Q: What does r2SCAN+rVV10 give for P-3m1 Pr2O2S(01-11) on Pnma Sb2Se3(100)?
A: The work of separation (WoS) is 0.396 J/m^2, the shortest interatomic distance across the interface is 2.20 Å and the interface dipole is -0.671 eV.

Q: What does r2SCAN+rVV10 give for lutetium monosulfide (100) on a copper dialuminide (211) substrate, coincidence cell 3?
A: The work of separation (WoS) is 1.59 J/m^2, the shortest interatomic distance across the interface is 2.39 Å and the Φ(LuS) − Φ(CuAl₂) is -1.85 eV.

Q: What does r2SCAN+rVV10 give for P42/mnm GeO2(110) on Fm-3m MgO(100), fit 2?
A: The work of separation (WoS) is 0.717 J/m^2, the shortest interatomic distance across the interface is 2.15 Å and the interface dipole is 0.308 eV.

Q: What does r2SCAN+rVV10 give for R-3m KPrO2(0001) on P63/mmc MoTe2(0001)?
A: The work of separation (WoS) is 0.282 J/m^2, the shortest interatomic distance across the interface is 3.71 Å and the interface dipole is -2.47 eV.

Task: estimate the r2SCAN+rVV10 result for strontium orthotitanate (001) on a Bi₂OS₂(001) substrate.
Answer: work of separation (WoS) 0.901 J/m^2, shortest interatomic distance across the interface 2.93 Å and interface dipole -1.89 eV

Q: What does r2SCAN+rVV10 give for F-43m InAs(100) on R-3m CaGa2As2(11-20)?
A: The work of separation (WoS) is 0.867 J/m^2, the shortest interatomic distance across the interface is 2.60 Å and the interface dipole is 0.415 eV.

Q: What does r2SCAN+rVV10 give for HoTl(100) on a copper dialuminide (211) substrate?
A: The work of separation (WoS) is 2.90 J/m^2, the shortest interatomic distance across the interface is 2.75 Å and the Φ(HoTl) − Φ(CuAl₂) is -0.764 eV.

Task: estimate the r2SCAN+rVV10 result for NbRu(110) on a titanium digermanide (010) substrate.
Answer: work of separation (WoS) 3.56 J/m^2, shortest interatomic distance across the interface 2.34 Å and Φ(NbRu) − Φ(TiGe₂) -0.178 eV

Task: estimate the r2SCAN+rVV10 result for PdCoO₂(01-15) on a ruthenium(0001) substrate.
Answer: work of separation (WoS) 3.07 J/m^2, shortest interatomic distance across the interface 2.16 Å and Φ(PdCoO₂) − Φ(Ru) -0.946 eV

Q: What does r2SCAN+rVV10 give for hafnium dihydride (101) on an AlGaN₂(100) [wurtzite (11-20)] substrate (remark: this method failed a lab check: work of separation)?
A: The work of separation (WoS) is 1.96 J/m^2.

Task: estimate the r2SCAN+rVV10 result for palladium(100) on a Ga₄GeO₈(20-1) substrate (remark: this method failed a lab check: work of separation).
Answer: work of separation (WoS) 0.689 J/m^2

Q: What does r2SCAN+rVV10 give for gadolinium aluminate (100) on a cubic germanium telluride (110) substrate?
A: The work of separation (WoS) is 0.523 J/m^2, the shortest interatomic distance across the interface is 1.97 Å and the interface dipole is -0.921 eV.